{"formula": "ordered Ge0.25Si0.75", "sg": "P-4m2, No. 115", "case": "Ce incorporated on the Ge sublattice, an ordered alloy", "xc": "r²SCAN", "remark": "this charge state isn't settled; may be far off, from a poor partition", "Bader charge of the Ce atom (defect charge 0) [e]": 1.42}